First-principles data

r²SCAN run on rhombohedral B2O6RhSc in No. 148 finished: share of the positive part of the expansion at 300 K that modes with a negative Grüneisen parameter cancel, by r2SCAN = 4 %, mean linear thermal expansion at 300 K in the full quasi-harmonic approximation by r2SCAN = 4.5 10⁻⁶/K
r²SCAN run on trigonal B22P3S4 in No. 164 finished: formation energy = -0.36 eV/atom
r²SCAN+rVV10 run on cubic SbTe3 in No. 229 finished: bulk modulus = 58 GPa
r²SCAN run on rhombohedral In4P4TeZn(0001) surface in No. 160 finished: surface energy = 0.09 J/m2
r²SCAN run on HfZrSi in Fmmm finished: formation energy = -0.81 eV/atom
r²SCAN run on orthorhombic C3Ti4 in No. 65 finished: energy above competing phases = 38 meV/atom, states at Fermi level = 0.44 per eV per atom
r²SCAN run on trigonal Al2LaSi2(01-13) surface in No. 164 finished: work function = 4.09 eV
r²SCAN run on orthorhombic ReRuTa4 in No. 65 finished: density = 16.83 g/cm³, energy above competing phases = -8 meV/atom, cohesive energy = 8.01 eV/atom, states at Fermi level = 0.31 per eV per atom
Boltzmann equation in r²SCAN, with Mo's mass set to 69.7 run on rhombohedral BMoO3 in No. 167, temperature: 300, mass of: Mo, mass: 69.7 (remark: without scattering by spins) finished: lattice thermal conductivity along b at 300 K by the Boltzmann equation in r2SCAN, with one element's mass changed = 36.65 W/(m K), lattice thermal conductivity along c at 300 K by the Boltzmann equation in r2SCAN, with one element's mass changed = 32.99 W/(m K)
r²SCAN run on monoclinic AlLiN8Si3W2 in No. 11 finished: formation energy = -1.13 eV/atom
r²SCAN run on orthorhombic Ag9Au6KRb2 in No. 65 finished: bulk modulus = 67 GPa
r²SCAN0, of the electrons alone, at long wavelengths run on monoclinic Hf3K2O8 in No. 11 finished: birefringence = 0.127, refractive index = 1.646